Task: estimate the rev-vdW-DF2//r2SCAN+rVV10 result for W(CO)₆ on the (111) face of fluorinated bixbyite In₂O₃ with 3.4 bridging F/nm² (coverage 0.56 per nm², intact) (remark: not checked against measurements).
Answer: adsorption energy (negative if bound) -0.47 eV